When K$_{5}$AuI$_{2}$Br$_{2}$ in Cm, #8 is calculated with vdW-DF3-opt1 (remark: doubtful: it includes the strain energy of another functional's geometry), the formation energy per atom is -1.5 eV per atom.
When CrFe$_{2}$ScN in P4/mmm, #123 is calculated with rev-vdW-DF2, the mean atomic volume is 11 Å³/atom.
We ran r²SCAN on PbB$_{2}$HfSe$_{6}$ in R$\bar{3}$, #148 and found that its frequency of the lowest Γ-point optical mode (negative values denote imaginary frequencies) is 26.66 cm^-1.
When ScInAlN3 in P3m1 (-1% biaxial strain in the (0001) plane) is calculated with GGA-PBEsol, the calculated band-gap energy is 1.6 eV.
We ran GGA-PBEsol on ScAu5Si in P4/mmm and found that its frequency of the lowest Γ-point optical mode (negative values denote imaginary frequencies) is 55.88 cm^-1, its e-ph resistivity at 300 K (I ∥ ab) is 16.31 uOhm cm, its c-axis ρ$_{e}$-ph at 300 K is 17.88 uOhm cm, its electron-phonon coupling strength λ is 0.484 and its conduction-electron mean free path at 300 K is 6.628 nm.
We ran PET-OMAD-S (machine-learned potential) on GeSi$_{3}$ in P3m1, #156 ((0001) in-plane biaxial strain of +2.4%, no out-of-plane cell relaxation) and found that its E$_{strained}$ − E$_{unstrained}$ is 14.60 meV per atom and its avg. in-plane stress (+ = tension) is 4.482 GPa.
We ran LDA on CaAg$_{2}$Se$_{2}$ in P$\bar{3}$m1, #164 and found that its calculated band-gap energy is 0.3 eV.
We ran LDA on Pb$_{3}$SnO$_{6}$ in R$\bar{3}$, #148 (pressurized to 3 GPa) and found that its frequency of the lowest Γ-point optical mode (negative values denote imaginary frequencies) is 67.66 cm^-1.
We ran r2SCAN+D3(BJ) on KLiTa$_{2}$O$_{6}$ in Fm$\bar{3}$m, #225 and found that its m$_{e}$* is 0.42 m0.
We ran GGA-PBEsol on BaGe$_{2}$Si$_{2}$ in P$\bar{3}$m1, #164 and found that its frequency of the lowest Γ-point optical mode (negative values denote imaginary frequencies) is 94.81 cm^-1, its e-ph resistivity at 300 K (I ∥ ab) is 16.18 uOhm cm, its c-axis ρ$_{e}$-ph at 300 K is 32.00 uOhm cm, its electron-phonon coupling strength λ is 0.328 and its conduction-electron mean free path at 300 K is 12.06 nm.
We ran GGA-PBEsol on Zr$_{2}$N$_{2}$Te in P6$_{3}$/mmc, #194 and found that its C33 is 218.4 GPa, its C44 is 78.36 GPa, its ν$_{H}$ is 0.298, its polycrystalline longitudinal elastic wave velocity v$_{l}$ is 5.812 km s⁻¹, its isotropic aggregate V$_{S}$ is 3.119 km s⁻¹ and its Debye temperature from elastic constants is 408.9 K.
When Na$_{2}$GeSeTe in P2$_{1}$/m, #11 is calculated with GGA-PBEsol (remark: doubtful), the static dielectric constant ε$_{0}$ is 21.
When Sc4In3N7 in R3m (-1.5% uniaxial strain along [0001]) is calculated with r²SCAN, the static dielectric constant ε$_{0}$ is 39.
We ran r²SCAN on sodium hexafluorotantalate in P4$_{2}$/mcm, #132 and found that its theoretical density is 4.826 g/cm³, its mean nearest-neighbour distance is 1.957 Å, its unit cell dimension a is 4.892 Å, its lattice parameter c is 9.143 Å and its ⟨d⟩ from the Na site to its 4 NNs is 2.298 Å.
We ran HSE06 on LiMgAgTe$_{2}$ in I$\bar{4}$m2, #119 and found that its calculated lowest direct band-gap energy E$_{dir}$ is 1.762 eV and its directionally averaged hole effective mass (harmonic mean) is 0.488 m0.
When Ca$_{2}$HgNSb in P4/mmm, #123 is calculated with GGA-PBEsol, the unit cell dimension a is 4.835 Å, the lattice parameter c is 4.524 Å, the theoretical density is 6.539 g/cm³ and the mean nearest-neighbour distance is 2.534 Å.